r²SCAN run on HfZr3C2 (R-3m), plane: (0 0 1), along: 1 0 0 finished: τ_ideal on (001) along [100] = 2.46 GPa, shear strain at maximum shear stress = 10 %
r²SCAN run on Cd2MnTe3 (I-4m2, tetragonal), plane: (0 0 1), along: 1 0 0 finished: τ_ideal on (001) along [100] = 4.76 GPa, shear strain at maximum shear stress = 34 %